We ran PBEsol ΔSCF on r²SCAN+rVV10 geometries on a Ta atom (in Cl3Ta; bonded to 3 Cl, and to 3 O of the surface) of the adsorbed product of the step O-H* + O-TaCl4* → (O)2TaCl3* + HCl (earlier: TaCl5 binds at O-H and loses Cl as HCl) on OH-terminated amorphous Ta₂O₅ (4.7 OH nm⁻²) (coverage 0.79 × 10¹⁴ cm⁻²) (remark: its lab check passed, but had no case like this; one small patch, and a learned potential made the glass; the surface is metastable, as it has a lower form; the product may have lower forms; less sure for a transition metal in a compound) and found that its core-level Ta 4f7/2 binding-energy shift (relative to the substrate's own line) is -0.41 eV.
When silicon-site phosphorus paired with a silicon vacancy in zircon-type hafnium silicate (charge 0, spin 1/2, about C1 symmetry, nucleus: P with 4 O at 1.54 to 1.55 Å, part of the defect, 4.4 Å from the atom with the most spin) is calculated with r²SCAN on HSE06 geometries (remark: the isotropic part lacks core polarization), the isotropic ³¹P hyperfine coupling a is -0.35 MHz and the axial ³¹P hyperfine coupling b (A∥ = a + 2b) is 0.44 MHz.
When WF₆ on an otherwise clean Re(0001) surface (0.95 intact molecules per nm²) is calculated with rev-vdW-DF2 (remark: the same calculation in r2SCAN+rVV10 missed its lab check; partly dissociated, with a bond stretched by over 18%; at best metastable, as a reacted form is lower in r2SCAN+rVV10), the adsorption energy (negative if bound) is -0.71 eV.
We ran r²SCAN+rVV10//rev-vdW-DF2 on the elementary step CH₃CH₂OH* → CH₃CHOH* + H* on EtCp-covered Rh(111) (1.9 EtCp nm⁻²) (1.57 nm² surface supercell) (remark: the same calculation in rev-vdW-DF2 missed its lab check on clean surfaces' barriers; the slab's lower magnetic state isn't used; it binds differently on the clean surface; the clean surface's cell may differ in width) and found that its energy of the transition state less that on the clean surface, both relative to the gas is 0.26 eV.